{"compound": "single quintuple layer of In2SeTe2 in the α-In2Se3 type with Se-In-Te-In-Te atomic sheets from the bottom", "system": "relaxed from a polar start, tetrahedral metal below and octahedral metal above", "method": "PBEsol", "remark": "not checked against measurements; rough, as the gap is nearly or fully closed; another form is lower than the polar one", "valence band edge E_v relative to the vacuum above the top surface [eV]": -5.289, "E_CBM − E_vac (top side) [eV]": -5.373}
{"compound": "a bilayer of ZrSSe (S-Zr-Se from the bottom) on GaSe in AbbA CbA stacking", "system": "sites lettered from the bottom, anions in capitals, strained to a common lattice", "method": "r²SCAN+rVV10", "remark": "not checked against measurements", "E_VBM relative to the top-surface vacuum level, at k = Γ + 0.18(K − Γ) [eV]": -6.070, "VBM weight on layer 1 from the bottom [%]": 88, "VBM weight on layer 2 from the bottom [%]": 12, "conduction band edge at M with respect to the vacuum level above the slab [eV]": -5.220, "layer-resolved CBM weight (layer 1, numbered bottom to top) [%]": 1, "layer-resolved CBM weight (layer 2, numbered bottom to top) [%]": 99}
{"compound": "bilayer of PtSSe (S-Pt-Se from the bottom) on PtSSe (Se-Pt-S from the bottom) in AcB CaB stacking", "system": "atomic planes listed from the bottom, A/B/C for anions and a/b/c for cations", "method": "r²SCAN+rVV10", "remark": "not checked against measurements", "E_VBM relative to the top-surface vacuum level, at k = Γ + 0.23(K − Γ) [eV]": -5.320, "VBM weight on layer 1 from the bottom [%]": 46, "VBM weight on layer 2 from the bottom [%]": 54, "E_C − E_vac (vacuum above, CBM at k = Γ + 0.50(M − Γ)) [eV]": -4.392, "layer-resolved CBM weight (layer 1, numbered bottom to top) [%]": 57, "layer-resolved CBM weight (layer 2, numbered bottom to top) [%]": 43}
{"compound": "HfSSe (S-Hf-Se from the top) on GaSe in the AbbA CaB stacking", "system": "site letters run upward, cations lowercase and anions uppercase, layers constrained to equal in-plane lattice constants", "method": "LDA", "remark": "not checked against measurements", "valence band edge E_v relative to the vacuum above the top surface [eV]": -5.782, "E_CBM − E_vac (top side) [eV]": -5.231}
{"compound": "antiparallel two-layer stack with PtSe2 below, MgCl2 above and atomic planes ordered AbC BaC from the bottom up", "system": "site letters run upward, cations lowercase and anions uppercase, layers constrained to equal in-plane lattice constants", "method": "rev-vdW-DF2 with spin-orbit coupling", "remark": "not checked against measurements", "VB edge position at Γ relative to E_vac on the upper side [eV]": -5.433, "VBM weight on layer 1 from the bottom [%]": 100, "VBM weight on layer 2 from the bottom [%]": 0.00, "E_C − E_vac (vacuum above, CBM at k = Γ + 0.44(M − Γ)) [eV]": -4.340, "layer-resolved CBM weight (layer 1, numbered bottom to top) [%]": 99, "layer-resolved CBM weight (layer 2, numbered bottom to top) [%]": 1}
{"compound": "HfS2/CuInP2Se6 heterostructure (monolayer on polar monolayer)", "system": "√3×√3 HfS2 on the Cu side of the 1×1 polar layer, rotated 30°, polar layer strained to match and polarized toward the interface", "method": "optB86b-vdW", "remark": "not checked against measurements; rough, as the gap is nearly or fully closed", "valence band edge E_v relative to the vacuum above the top surface [eV]": -5.414, "E_CBM − E_vac (top side) [eV]": -5.308}
{"compound": "an antiparallel bilayer of H-WTe2 on HfS2 in AbC AcA stacking", "system": "sites lettered from the bottom, anions in capitals, strained to a common lattice", "method": "LDA", "remark": "not checked against measurements; rough, as the gap is nearly or fully closed", "valence band edge E_v relative to the vacuum above the top surface [eV]": -5.023, "E_CBM − E_vac (top side) [eV]": -5.050}
{"compound": "bilayer of H-MoSeTe (Se-Mo-Te from the bottom) in AbA BaB stacking", "system": "atomic planes listed from the bottom, A/B/C for anions and a/b/c for cations", "method": "rev-vdW-DF2 with spin-orbit coupling", "remark": "not checked against measurements", "absolute K-point VBM position (referenced to the vacuum above) [eV]": -4.327, "VBM weight on layer 1 from the bottom [%]": 98, "VBM weight on layer 2 from the bottom [%]": 2, "CB edge position (0.58 of the way from the zone centre to K) vs. top vacuum level [eV]": -3.654, "layer-resolved CBM weight (layer 1, numbered bottom to top) [%]": 12, "layer-resolved CBM weight (layer 2, numbered bottom to top) [%]": 88}
{"compound": "bilayer of MoSiGeN4 (N-Ge-N-Mo-N-Si-N from the bottom) on WSi2N4 in AbBcBbA BcCaCcB stacking", "system": "site letters run upward, cations lowercase and anions uppercase, layers constrained to equal in-plane lattice constants", "method": "rev-vdW-DF2 with spin-orbit coupling", "remark": "not checked against measurements", "VB edge position at Γ relative to E_vac on the upper side [eV]": -4.595, "VBM weight on layer 1 from the bottom [%]": 99, "VBM weight on layer 2 from the bottom [%]": 1, "conduction band edge at K with respect to the vacuum level above the slab [eV]": -3.957, "layer-resolved CBM weight (layer 1, numbered bottom to top) [%]": 0.00, "layer-resolved CBM weight (layer 2, numbered bottom to top) [%]": 100}
{"compound": "AcBbA BcCaB-stacked bilayer In2S3 (α-In2Se3 structure) with the tetrahedral sides facing each other", "system": "vertical pressure P_z = 4 GPa, site labels in bottom-up order, uppercase anions", "method": "r²SCAN+rVV10", "remark": "not checked against measurements; a layer's own planes slip at some shifts, so it may keep its form only by symmetry", "E_VBM − E_vac(top) at 0.29 of the way from Γ to M [eV]": -7.426, "VBM weight on layer 1 from the bottom [%]": 100, "VBM weight on layer 2 from the bottom [%]": 0.00, "conduction band minimum at Γ relative to the top vacuum level [eV]": -6.016, "layer-resolved CBM weight (layer 1, numbered bottom to top) [%]": 44, "layer-resolved CBM weight (layer 2, numbered bottom to top) [%]": 56}
{"compound": "2D NbOI2 (monolayer, NbOI2 prototype)", "system": "+4% uniaxial strain along the metal-oxygen chain axis, other axis clamped, relaxed from a polar start", "method": "HSE06 on r²SCAN+rVV10 geometries", "remark": "not checked against measurements", "valence band maximum relative to the vacuum above (at X) [eV]": -5.936, "conduction band edge at Y with respect to the vacuum level above the slab [eV]": -3.816}
{"compound": "a bilayer of GaSe-type Ga2SSe (S-Ga-Ga-Se from the bottom) on SnS2 in AbC AccA stacking", "system": "sites lettered from the bottom, anions in capitals, strained to a common lattice", "method": "rev-vdW-DF2", "remark": "not checked against measurements", "valence band edge E_v relative to the vacuum above the top surface [eV]": -5.998, "E_CBM − E_vac (top side) [eV]": -5.138}
{"compound": "bilayer with MoSe2 below and H-MoSTe above, AbA BcB stacking, H-MoSTe layered Te-Mo-S from the bottom", "system": "site letters run upward, cations lowercase and anions uppercase, layers constrained to equal in-plane lattice constants", "method": "optB86b-vdW", "remark": "not checked against measurements", "valence band edge E_v relative to the vacuum above the top surface [eV]": -6.129, "E_CBM − E_vac (top side) [eV]": -5.404}
{"compound": "bilayer of MoSiGeN4 (N-Si-N-Mo-N-Ge-N from the bottom) on MoSi2N4 in AbBcBbA BcCaCcB stacking", "system": "site letters run upward, cations lowercase and anions uppercase, layers constrained to equal in-plane lattice constants", "method": "rev-vdW-DF2 with spin-orbit coupling", "remark": "not checked against measurements", "VB edge position at Γ relative to E_vac on the upper side [eV]": -5.911, "VBM weight on layer 1 from the bottom [%]": 93, "VBM weight on layer 2 from the bottom [%]": 7, "conduction band edge at K with respect to the vacuum level above the slab [eV]": -4.519, "layer-resolved CBM weight (layer 1, numbered bottom to top) [%]": 0.00, "layer-resolved CBM weight (layer 2, numbered bottom to top) [%]": 100}
{"compound": "heterobilayer of ZrSSe over PtSe2, stacked AbC BaC, with atomic planes S, Zr, Se from the bottom up in the upper layer", "system": "site letters run upward, cations lowercase and anions uppercase, layers constrained to equal in-plane lattice constants", "method": "r²SCAN+rVV10", "remark": "not checked against measurements", "E_VBM relative to the top-surface vacuum level, at k = Γ + 0.21(K − Γ) [eV]": -6.021, "VBM weight on layer 1 from the bottom [%]": 87, "VBM weight on layer 2 from the bottom [%]": 13, "conduction band edge at M with respect to the vacuum level above the slab [eV]": -5.246, "layer-resolved CBM weight (layer 1, numbered bottom to top) [%]": 1, "layer-resolved CBM weight (layer 2, numbered bottom to top) [%]": 99}
{"compound": "monolayer ZrS2 on a polar monolayer of CuBiP2S6", "system": "√3×√3 on 1×1 cells, rotated by 30°, the polar layer strained to fit, the polar layer's dipole towards ZrS2, which lies on its side with the Cu", "method": "HSE06 on r²SCAN+rVV10 geometries", "remark": "not checked against measurements", "valence band maximum relative to the vacuum above (at 0.47 of the way from Γ to M in the supercell's folded zone) [eV]": -6.485, "VBM weight on layer 1 from the bottom [%]": 98, "VBM weight on layer 2 from the bottom [%]": 2, "conduction-band minimum relative to the vacuum above (M point, folded supercell BZ) [eV]": -5.105, "layer-resolved CBM weight (layer 1, numbered bottom to top) [%]": 1, "layer-resolved CBM weight (layer 2, numbered bottom to top) [%]": 99}